Calculated properties

formula & symmetry & method & result \\
\hline
Mg$_{3}$IrAg$_{2}$ & No. 65 & r²SCAN & formation energy from the elements -0.26 eV/atom \\
Na$_{2}$PuS$_{3}$ & No. 12 & r²SCAN & Pu local moment 4.03 μB \\
KNa2CuO2 & I4mm & r²SCAN & K 3p PDOS per atom integrated over occupied states 6.0; band center ε_3p − E$_{VBM}$ of occupied K states -14.55 eV; Cu 3d PDOS per atom integrated over occupied states 9.5; band center ε_3d − E$_{VBM}$ of occupied Cu states -1.77 eV; O 2p PDOS per atom integrated over occupied states 5.3; band center ε_2p − E$_{VBM}$ of occupied O states -2.46 eV \\
Sr$_{3}$Ca$_{5}$Mn$_{8}$O$_{21}$ & No. 1 & r²SCAN+U & saturation magnetisation μ_0M_s 0.78 T; electron spin polarisation at ε$_{F}$ 100 % \\
NaRuO(AsO$_{4}$) & No. 15 & r²SCAN shifted to the HSE06 gap & theoretical optical absorption onset relative to E$_{g}$ 0.28 eV; optical absorption edge at 10 μm⁻¹ (direct transitions only) 2.68 eV; α$_{dir}$(589 nm) 0.00 per μm; η$_{max}$ of an ideal 0.5 μm thick solar cell (direct transitions only) 12.1 % \\
Mn$_{4}$AuGaN$_{2}$ & No. 187 & r²SCAN & total DOS at the Fermi energy calculated with SOC 0.44 per eV per atom \\
GdSb$_{5}$O$_{12}$ & No. 166 & r²SCAN & formation energy from the elements -1.84 eV/atom \\
La$_{2}$NiTiO$_{6}$ & No. 14 & r²SCAN+U & avg. spin mag. moment per Ni (own + induced) 2 μB \\
RbTl(SH)2 & I4/m & r²SCAN + SOC & spin-splitting energy ΔE (VB) 0.00 meV; valence-band spin-splitting strength α$_{v}$ 0.00 eV Å; conduction-band spin splitting Δ$_{c}$ 0.00 meV; conduction band spin splitting parameter α$_{c}$ 0.00 eV Å \\
C$_{8}$H$_{18}$O$_{12}$U & No. 2 & r²SCAN+rVV10 shifted to the HSE06 gap & refractive index at 589 nm in a direction 40° from the b axis 1.56; refractive index at 589 nm in a direction 50° from the b axis 1.61; refractive index at 589 nm at 13° to the c axis 1.64 \\
ScPtZn2 & Pmmn & r²SCAN & rigidity modulus 47.4 GPa; Young's modulus (Y) 126 GPa; Poisson's ratio 0.33; density ρ 9.88 g/cm^3; K 120 GPa; elastic anisotropy index Aᵁ 0.90 \\
CrB$_{2}$O$_{4}$ & No. 15 & r²SCAN+U & largest on-site spin moment (sphere-integrated) 3.14 μB \\